Calculated properties

| Crystal | Symmetry | Theory | Result |
|---|---|---|---|
| Mg₄InGa₅ | P4/mmm | DFT (r2SCAN) | crystallographic density Dx 4.84 g/cc |
| Fr₂OsO₂F₄ | C2/m | hybrid DFT (HSE06) | calculated direct band gap 3.16 eV; calculated Eg (with SOC) 3.13 eV; calculated SOC-corrected minimum direct gap 3.15 eV |
| GeOSe | C2 | r2SCAN+rVV10 shifted to the HSE06 gap | long-wavelength limit of the optical refractive index n∞ 2.15; high-frequency dielectric constant ε∞ 4.61; 589 nm refractive index 2.25; optical birefringence (λ → ∞) 0.465; birefringence at 589 nm 0.558; Abbe no. 14 |
| C₄H₃N₃O₄ | P2₁/c | r2SCAN+rVV10 | energy above the convex hull 334 meV atom⁻¹; E_coh per atom 4.97 eV/atom; crystallographic density Dx 1.93 g/cc |